formula  symmetry  case  theory  remark  result
W2CrMn3  No. 166  -  DFT (r2SCAN)  doubtful  magnetic moment per atom 0.83 μB/atom
TaCoRuAl5  No. 25  -  DFT (PBEsol)  -  cell volume per atom 14.1 Å³/atom
ZnCdHg3S2Te3  Pm  +1% biaxial strain in the (001) plane, other dimensions held  SOGGA  -  strain energy per atom 1.763 meV atom⁻¹; mean in-plane normal stress in the tension-positive convention 1.057 GPa
TiIrSi  No. 62  -0.5% uniaxial strain along [001]  DFT (PBEsol)  -  density of states N(E) averaged over approximately E_F ± 0.4 eV 0.638 states/eV per atom; strain energy per atom 0.360 meV atom⁻¹; uniaxial stress (+ tensile, − compressive) -1.562 GPa